Simulation summary

Task: estimate the DFT-PBEsol result for rutile TiO2 with 1 Mg for Ti and 1 O vacancy in 8 formula units (lowest arrangement found, (101) film clamped to the lattice of MoO2, space group P1) (remark: not checked against measurements; for one orientation of the dopants).
Answer: lowest zone-center optical phonon (23-atom cell, no LO-TO splitting) 70 cm-1 and highest zone-center optical phonon (23-atom cell, no LO-TO splitting) 858 cm-1

Task: estimate the PBEsol on r2SCAN+rVV10 geometries result for perovskite-type SrTiO3 ((110) film at -3% biaxial strain, space group Imm2, pseudocubic axes a ≤ b) (remark: not checked against measurements).
Answer: mean Born effective charge of O along a -3.23 e, mean Born effective charge of O along b -3.23 e and mean Born effective charge of O along c -3.30 e

Q: What does transition-state theory on rev-vdW-DF2//r2SCAN+rVV10 give for the reaction RuO4 → RuO3* + O* at a full inhibitor layer of acetylacetone (enol) (bound by Hacac → C5H7O2* + ½ H2; 3.4 per nm²) on clean (100) surface of TiN (A = 1.78 nm², P = 10 Pa) (remark: not checked against measurements; each molecule is taken to wait as the bound ion; from a constrained structure, not a true saddle; the rate leaves out the wait in a deeper state, so may be far too fast; the top may be a constrained point on the way into the layer; with estimated vibrations)?
A: The log10 of the reverse rate constant in s⁻¹ (250 °C) is -6.1 and the log10 of the reaction probability per collision (250 °C) is -2.2.

Task: estimate the HSE06-D3(BJ)//r2SCAN+rVV10 result for the reaction O-H* + BuCCH → O-(BuCCH·H)* (BuCCH = 1-hexyne) on amorphous HfO2 with 6.7 OH per nm² (1.19 nm² cell) (remark: r2SCAN+rVV10 missed its lab check on barriers; a lower path may exist; one patch of a glass that a learned potential made).
Answer: activation barrier (from the adsorbed state) 1.83 eV and transition-state energy (relative to the separated reactants) 0.69 eV

Q: What does r2SCAN+rVV10 give for the reaction Si-CH3 + HBr → Si-Br + CH4 of one molecule with one Si-CH3 bond in amorphous SiCN:H dielectric whose H atomic fraction is 39% (represented by Si36N22C28H54) (for one 1.88 Å Si–C bond selected for low transition-state energy, attacked Si coordinated by 1 N and 3 C, leaving C by 3 H and 1 Si, at 106°, 112° and 116° to the breaking bond) (remark: this method missed its lab check on reaction energies; the glass is a bond-switching model)?
A: The free energy of reaction (each gas at 1 bar, with the by-product removed to the gas, 25 °C) is -1.02 eV, the free energy of reaction (each gas at 1 bar, with the by-product removed to the gas, 400 °C) is -0.99 eV and the free energy of reaction (each gas at 1 bar, with the by-product removed to the gas, 900 °C) is -0.92 eV.

Task: estimate the hybrid DFT (HSE06) result for V_O + 2 H near the a-Al2O3/a-InGaZn4O7 interface (2.2 angstroms inside the InGaZn4O7 (amorphous) from interface 1) (remark: one site in one model; a lower structure may be missing; the passivant doesn't stay bonded at the defect; includes a wider rearrangement of the stack; not checked against measurements).
Answer: passivation reaction energy (negative if exothermic) exchanging atoms with H2 molecules (Fermi level at mid-gap of amorphous InGaZn4O7) -2.45 eV

Q: What does rev-vdW-DF2//r2SCAN+rVV10 give for the etch step *Rh + *Br → RhBr(g) (the Rh is an adatom, and takes Br from the terrace) on Rh(111) with 1.0×10¹⁴ Br/cm² on its terrace (0.99 nm² supercell) (remark: not checked against measurements; its electronic state is in doubt; r2SCAN+rVV10's magnetism here may be an artefact; the open-shell product is less sure)?
A: The overall barrier (largest rise from any state to a later one, desorption included) is 4.48 eV.

Task: estimate the RPBE result for H impurity at an interstitial site in the Σ75 asymmetric GB of fcc Cu, θ = 52.2°, (3 -4 0)/(2 -11 10) (site at rank 2 of 151 in descending stability according to a machine-learned interatomic potential, solute atoms per area 1.04 nm⁻²) (remark: not checked against measurements).
Answer: segregation energy from its most stable site in bulk Cu (negative if bound) -0.20 eV

Q: What does r2SCAN-D4//PBE0-D3(BJ) give for the gas-phase reaction Al(dmap)Cl2 → AlCl2 + dmap (dmap: 1-dimethylamino-2-propoxide) (remark: not checked against measurements)?
A: The reaction enthalpy at 298 K is 551.4 kJ/mol.

Q: What does CCSD(T)//ωB97X-D3(BJ) give for the gas-phase bond fission of CFI yielding CI + F (remark: not checked against measurements)?
A: The bond dissociation energy at 0 K is 4.87 eV.

Task: estimate the r2SCAN+rVV10 result for the reaction Hf(hfac)2* + F* + Hhfac(g) → Hf(hfac)3* + HF(g) at a top Hf atom (originally bonded to 6 F) on amorphous HfOF2 (1.39 nm² cell) (remark: not checked against measurements; a state may be metastable; crowded by its periodic images; one site of one small amorphous model).
Answer: reaction energy of the ligand's uptake -0.08 eV

Q: What does DFT-PBEsol give for B solute at the bcc Mo Σ13 (510)[001] STGB (GB solute coverage = 1.32 atoms nm⁻²) (remark: the same calculation in r2SCAN missed its lab check)?
A: The segregation energy from its most stable site in bulk Mo (negative if bound) (most stable site) is -3.95 eV.

Q: What does LAK on r2SCAN geometries give for an O atom (bonded to 3 Ga at 1.85 to 1.96 Å) in amorphous Ga2O3 (defect-free, quenched sample 4) (remark: such values missed their lab check; a learned potential made the glass)?
A: The quadrupole coupling C_Q of ¹⁷O is 5.63 MHz.

Task: estimate the r2SCAN molecular dynamics result for one impact of a neutral 25 eV He atom on bare W(100) surface (incident along the normal, on a line that passes 1.18 Å from W at the top and 1.37 Å from W 1.5 Å below the top, slab at 0 K) (remark: not checked against measurements; one trajectory, not a mean).
Answer: kinetic energy of the reflected He 20.98 eV, share of its energy that the reflected He keeps 83.9 %, exit angle of the reflected He (from the normal) 24 degrees and scattering angle of the reflected He (from its incident direction) 156 degrees

Task: estimate the HSE06 on r2SCAN geometries result for the metal atom (of those within 4 Å) whose 1s level changes most at an O vacancy (charge +2) in amorphous In-Ga-Zn oxide (In:Ga:Zn = 2:1:2) (remark: such values missed their lab check, which had only other elements; a learned potential made the glass; some sites include a lasting rearrangement of the glass).
Answer: size of the quadrupole coupling C_Q of ¹¹⁵In (mean over 9 sites where that is In) 339 MHz, size of the quadrupole coupling C_Q of ¹¹⁵In (lowest of 9 sites where that is In) 235 MHz, size of the quadrupole coupling C_Q of ¹¹⁵In (highest of 9 sites where that is In) 675 MHz, scatter (1σ) of the size of the quadrupole coupling C_Q of ¹¹⁵In (over 9 sites where that is In) 137 MHz, size of the quadrupole coupling C_Q of ¹¹⁵In (mean over the 3 sites where it's bonded to 4 O) 413 MHz and size of the quadrupole coupling C_Q of ¹¹⁵In (mean over the 4 sites where it's bonded to 5 O) 306 MHz

Q: What does hybrid DFT (HSE06) give for near-interface V_N in a SiO2/Si3N4 stack (d = 0.3 Å into a-Si3N4 from interface 2, 3 Si nearest neighbors, E_F − E_V(a-Si3N4) = 0, N2-molecule chemical potential) (remark: one site in one model; not checked against measurements)?
A: The formation energy (charge +1) is 0.70 eV, the formation energy (charge 0) is 4.02 eV and the formation energy (charge -1) is 6.08 eV.